Task: estimate the GGA-PBEsol result for MgZn₃S₂Se₂ (Fmm2).
Answer: mean distance from Mg to its 4 nearest neighbours 2.492 Å

Task: estimate the GGA-PBE result for Mg₂CdZn₃O₆ (C2).
Answer: mean distance from Mg to its 4 nearest neighbours 1.988 Å and mean distance from Cd to its 4 nearest neighbours 2.200 Å